Simulation summary

formula; space group; theory; ratio of absorption cross-section to particle volume for a small sphere suspended in water at wavelengths of 400 to 700 nm [μm²/μm³]; ratio of absorption cross-section to particle volume for a small sphere suspended in water at wavelengths of 700 to 1350 nm [μm²/μm³]
Ba3In3PdSn2; P-62m, #189; DFT-r2SCAN; 17; 4.8
CaScZn17; R3m, #160; DFT-r2SCAN; 9.1; 4.2
NbSe3 (niobium triselenide); P21/m, #11; r²SCAN+rVV10; 6.9; 3.3
SrYGa2; P4/mmm; DFT-r2SCAN; 17; 5.7